According to r2SCAN+DMFT at 600 K with a fixed double counting, paramagnetic, GdCoRuGe2 [I-4m2, #119] has a DMFT gap in the paramagnetic phase of 0.0 eV, a DMFT mass enhancement of 1.10, a DMFT electronic specific heat coefficient per formula unit of 5.6 mJ/(mol K²), a maximum DMFT instantaneous local moment √⟨m_z²⟩ of 1.45 μB and a DMFT long-time local moment along one axis in the paramagnetic state, maximum over sites of 0.10 μB.